Calculated properties

We ran rev-vdW-DF2 on the band of the skeletal bend at C bonded to three C and Ru (the 3rd highest in wavenumber of 4 such; 2 modes per cell) at the reacting site after the step O-H* + Ru(EtCp)(dmpd) → O-Ru(dmpd)* + EtCpH (dmpd = 2,4-dimethylpentadienyl) on hydroxylated α-cristobalite SiO$_{2}$(101) (single silanols, 4.9 OH/nm²) (lateral cell size 1.6 nm²) (remark: such values missed their lab check in r2SCAN+rVV10; the product may have lower forms) and found that its intensity-weighted band centre (harmonic) is 530 cm^-1.

We ran r2SCAN on the F$_\text{i}$-Sr$_\text{Zr}$ associate in monoclinic ZrO$_{2}$ (defect charge of -3) (remark: such values missed their lab check) and found that its initial-state O 1s BE shift vs. pristine bulk (one atom, 2.1 Å from defect center) is -1.22 eV, its initial-state O 1s BE shift vs. pristine bulk (one atom, 2.2 Å from defect center) is -1.11 eV, its oxygen 1s initial-state core-level shift (CLS) in binding energy with respect to the pristine crystal, for the one atom with the lower value among 2 inequivalent types 2.7 Å from the center of the defect is -0.89 eV, its initial-state ΔE$_{B}$(O 1s) w.r.t. perfect crystal (one atom at r = 2.7 Å from defect center, higher-valued of 2 site types at this r) is -0.80 eV, its initial-state O 1s BE shift vs. pristine bulk (one atom, 2.9 Å from defect center) is -0.56 eV and its initial-state O 1s BE shift vs. pristine bulk (one atom, 3.0 Å from defect center) is -0.54 eV.

We ran ωB97M-V/SMD//B3LYP-D4 on the second transition state in the aqueous cleavage of the Si-N bond of Si(OSiH3)3-NHSiH3 (a cluster model of silicon oxynitride) by F⁻ with NH4⁺ (3 further explicit waters, etchant at 1 mol/L, its parts already together, associative path; at this point: H transfer) and found that its Wiberg bond index (WBI) for the Si-N bond to the departing group is 0.54, its central Si atomic charge (IAO) is 1.85 e and its charge of the departing N atom in the intrinsic atomic orbital basis is -1.06 e.

When an In atom (bonded to 6 O; 3.76 Å from the defect) at an O vacancy with one H 2.6 Å away (charge -1; as H on metal; the missing O was bonded to 3 In and 1 Ga; the metals nearest to the vacant site are In at 1.7 Å, Ga at 2.2 Å, In at 2.2 Å, Ga at 2.5 Å and Ga at 3.5 Å) in a-In-Ga-O (cation ratio In:Ga = 2:1) is calculated with LAK on r²SCAN geometries (remark: such values missed their lab check, which had only other elements; a learned potential made the glass; metals trap two of the electrons, and in HSE06 such forms are almost never as stable as charge +1), the ¹¹⁵In quadrupole coupling C_Q (eQV_zz/h) is 63 MHz.

When outward N diffusion at the Mo/Si-terminated (110) facet of tetragonal MoSi$_{2}$ (N coverage 9.3 atoms/nm² (5 per cell), most weakly bound atom moving from its most stable subsurface site (depth ≤ 2.15 Å) to its most stable surface site, the rest staying adsorbed) is calculated with RPBE on rescaled rev-vdW-DF2 geometries (remark: not checked against measurements; the layer reconstructs the surface, and other reconstructions may be lower; a whole plane shifted sideways, so it may depend on the slab's size), the overall ΔE‡ (no ZPE correction) is 1.77 eV.

When subsurface interstitial Si under the Al-terminated γ-TiAl(110) surface (indices of the four-atom cell, 1.5 Si atoms/nm², most stable site 2.15 to 5 Å deep) is calculated with BEEF-vdW on rescaled rev-vdW-DF2 geometries (remark: the same calculation in rev-vdW-DF2 missed its lab check on pure metals; a whole plane shifted sideways, so it may depend on the slab's size; metastable, as a structure with a displaced host atom lies over 1 eV lower; reference state: metastable, as a structure with a displaced host atom lies lower), the relative energy (on-surface silicon taken as zero) is 2.87 eV.

When a surface Cu atom (bonded to 9 Cu, and to O of the adsorbate; 0.1 Å above the adsorbate-free surface's top heavy atom; one of 2 alike) beside intact adsorbed Si(OMe)4 on pristine copper (111) substrate (adsorption density 1.14 nm⁻²) is calculated with RPBE ΔSCF on r²SCAN+rVV10 geometries (remark: its lab check passed, but had no case like this), the binding energy of the Cu 2p3/2 photoemission line (zero at the Fermi level, calibrated using one measured line) is 932.46 eV and the ΔE$_{B}$(Cu 2p3/2) relative to the substrate line is -0.35 eV.

When the band of the Si-N stretch of NH bonded to two Si (mixed with the Si-N stretch of NH2 bonded to Si; one mode per cell) at the reacting site after the step N-H* + Hf(NMe2)4 → N-Hf(NMe2)3* + HNMe2 on amorphous Si3N4 with 4.3 NH2 and 4.3 NH per nm² (1.2 nm² cell) is calculated with PBEsol (remark: not checked against measurements; one small patch, and a learned potential made the glass; the product may have lower forms), the I$_{IR}$ per cell (E ⊥ surface) is 0.5 km/mol.

When the gas-phase dissociative ionization e⁻ + SbMe2(tBu) → SbMe2 + tBu⁺ + 2 e⁻ is calculated with r²SCAN-D4//ωB97X-D3(BJ) (remark: not checked against measurements), the thermochemical threshold at 0 K is 8.63 eV.

When an F atom (in F2N; bonded to N; one of 2 alike) of reacted NF3 (split into F2N (on Ge) and F (on Ge)) on Ge(100)-(2×1), with one H on each dimer atom (coverage 0.78 per nm²) is calculated with HSE06 ΔSCF on r²SCAN+rVV10 geometries (remark: other products may be lower; less sure, as electrons probably drifted into a level that the hole pulls down), the BE(F 1s) relative to E$_{vac}$ of the surface prior to adsorption (single-line experimental calibration) is 690.31 eV.

We ran LAK with a full core hole on r²SCAN geometries on an O atom (neighbours Ga at 1.87 Å (which has 4 O), Ga at 1.89 Å (4 O), Ga at 1.92 Å (5 O)) in a-Ga-Zn-O (cation ratio Ga:Zn = 2:1) (defect-free, melt-quenched sample 6, broadened by 1 eV, energy scale aligned to the experimental peak of ZnO) (remark: such values missed their lab check; a learned potential made the glass) and found that its O K-edge XANES onset energy at σ = 0.25 Mb is 532.86 eV, its E$_{centroid}$ (O K-edge XAS, 528–548 eV) is 538.65 eV, its energy of the 1st of 2 peaks in the oxygen K-edge X-ray absorption spectrum is 534.7 eV and its O K-edge NEXAFS peak energy (2nd peak out of 2) is 538.8 eV.

We ran rev-vdW-DF2 on a vertically stacked bilayer of PtSSe over ZrS$_{2}$ (PtSSe ordered S-Pt-Se from below) in AbC BcA stacking (stacking notation starts at the bottom, capitals mark anions, common in-plane lattice imposed on the layers) (remark: not checked against measurements; sensitive to the choice of valence shells) and found that its ΔE$_{stack}$ vs. AbC AbC is 36.10 meV per unit cell and its d$_{int}$ (distance between the layers' facing atomic planes) is 2.981 Å.